First-principles data

| Formula | Space group | Theory | Remark | Harmonic mean of the directional hole effective masses [m_e] |
|---|---|---|---|---|
| ordered Sr2Si0.5Ge0.5O4 | F222 | DFT-PBEsol | doubtful | 2.173 |